Formula, Space group, System, Method, Remark, Result, experimental value
Zn3STe2, P1, -, DFT (PBEsol), -, me* 0.09 m₀, -
rock-salt GaTe, Fm-3m, -, PET-MAD-S 1.6 (machine-learned potential), -, vL (polycrystal) 3.804 km s⁻¹; aggregate shear-wave velocity VS 2.114 km s⁻¹; Debye temperature (elastic) 239.1 K, "GaTe (monoclinic, C2/m): Debye temperature = 158 K"
CoAgInBi, Pmn21, -, PET-OMat-S (machine-learned potential), -, K0 65 GPa, -
PTeF3, Pmn21, at 8 gigapascals, rev-vdW-DF2, -, mean atomic volume 16 A^3/atom, -
TaMoCo5Cu, P4/mmm, -, DFT (r2SCAN), -, mean atomic volume 12 A^3/atom, -
Mg4SSe2Te, Aem2, -, N12, doubtful, direction-averaged hole mass mh (harmonic mean) 0.683 m₀, -
Mg3CdHf4Au6, Pm, -, PET-OMat-S (machine-learned potential), -, mean atomic volume 20 A^3/atom, -
Zr4Ta2SiC4, C2/m, at 8 gigapascals, SevenNet-l3i5 (machine-learned potential), -, mean atomic volume 14 A^3/atom, -